r2SCAN+rVV10 gives an orthorhombic N₂NaTa(1 1 0) slab in Pna2₁ (remark: may be polar) a γ_surf of 2.01 J m⁻². r2SCAN+rVV10 gives cubic TiS2 in Fd-3m a ρ_calc of 3.21 g cm⁻³, a decomposition energy (negative if stable) of 15 meV/atom, a cohesive energy of the solid of 5.19 eV atom⁻¹ and a total DOS at the Fermi energy of 0.03 per eV per atom. Measurements on TiS2 (P-3m1) find a density of 3.22 g/cm³ (293 K) and a cohesive energy of 4.94 eV per atom (heats of formation). r2SCAN gives Ca3ZnO4 in P2/m an atomic volume of 13.4 Å³ per atom. HSE06 predicts that cubic B₃BiS₆ in Pa3̄ has a calculated E_g (direct) of 2.15 eV. r2SCAN predicts that orthorhombic SmTaON₂ (samarium tantalum oxynitride) in Pmn2₁ has an atomic volume of 12.7 Å³ per atom. PBEsol gives triclinic CsS₅Se₄ in P1̄ a net magnetization of 0.00 Bohr magnetons per atom. r2SCAN+rVV10 predicts that orthorhombic TlF₃ (thallium(III) fluoride) in Pnma has a calculated E_g (direct) of 2.02 eV. r2SCAN predicts that orthorhombic CoGe₂Th in Cmcm (remark: the magnetic order is undecided) has a largest atomic magnetic moment of 1.06 μ_B, a volume magnetization μ_0M of 0.14 T, a magnitude of the spin polarization at the Fermi level of 24 % and a min(E_non-FM) − E_FM of 1 meV per magnetic atom.